hexagonal Nb₆TaN₇ (No. 187) by PET-MAD-S 1.6 (machine-learned potential) → E_f -1.4 eV atom⁻¹
tetragonal PtCo₆Mn (No. 123) by MACE-MPA-0 (machine-learned potential) → E_f 0.0 eV atom⁻¹
cubic titanium(IV) oxide (No. 225) by rSCAN → E_f -3.1 eV atom⁻¹ [measured: TiO2 (rutile, P42/mnm): formation enthalpy -944 kJ/mol, or -3.261 eV/atom (298 K)]
hexagonal ZrMoN₂ (No. 187) by DFT (PBE) → E_f -0.9 eV atom⁻¹